| crystal | symmetry | case | method | remark | result | observed |
|---|---|---|---|---|---|---|
| Zr2SSe2Te | Pm | +0.8% uniaxial strain along [001] | BEEF-vdW | - | volume 29 Å³ per atom | - |
| MoCo | P4/mmm | - | PET-OMat-S (machine-learned potential) | - | lowest optical phonon at the zone centre (negative if imaginary) 177.6 cm⁻¹ | - |
| K2PdF3Cl | Amm2 | - | GGA-PBEsol | - | elastic Debye temperature 223.5 K | - |
| CaO2 | Immm | - | TASK | - | calculated band gap 3.2 eV | - |
| CdPbN2 | I-42d | - | r2SCAN meta-GGA | - | energy of formation 0.6 eV per atom | - |
| HgZnTe2 | I-42d | at 4.5 GPa | DFT-LDA | - | lowest optical phonon at the zone centre (negative if imaginary) 15.41 cm⁻¹ | - |
| Ti4WCu3 | P4/mmm | - | GGA-PBEsol | without LO-TO splitting | top optical phonon 288 cm⁻¹ | - |
| ZrSnPtS6 | P3m1 | +1.5% shear strain between [11-20] and [1-100] | GLLB-SC | - | calculated band gap 1.4 eV | - |
| CrB-type YSi | Cmcm | +3% biaxial strain in the (100) plane | PBEsol+SOC | - | density of states within about 0.2 eV of the Fermi level 0.611 states/eV per atom; mean Fermi velocity 3.959 10⁵ m/s | - |
| bridgmanite (MgSiO3) | - | - | DD-r2SCANH | - | calculated band gap 10.0 eV | MgSiO3 (enstatite, Pbca): band gap 8.8 eV (300 K, normal-incidence specular reflectance) |
| La2Y2PSbBi2 | P2/m | -1.2% biaxial strain in the (100) plane | r2SCAN meta-GGA | - | density of states within about 0.2 eV of the Fermi level 0.115 states/eV per atom; energy relative to the unstrained cell 2.926 meV/atom; mean in-plane stress, positive in tension -1.242 GPa | - |
| MoPd4 | I4/m | +3% biaxial strain in the (001) plane, other dimensions held | MEAM (force field) | - | energy relative to the unstrained cell 33.38 meV/atom; mean in-plane stress, positive in tension 11.04 GPa | - |
| KNa4I5 | R-3m | - | GGA-PBEsol | - | bulk modulus 16 GPa | - |
| CdSnS2 | P4/mmm | - | HSE06 hybrid DFT | - | volume 22 Å³ per atom | - |
| NaIrS2 | R-3m | - | GGA-PBEsol | - | calculated smallest direct gap 1.082 eV | - |
| YZn2Ga2 | I4/mmm | - | r2SCAN meta-GGA | without LO-TO splitting | top optical phonon 257 cm⁻¹ | - |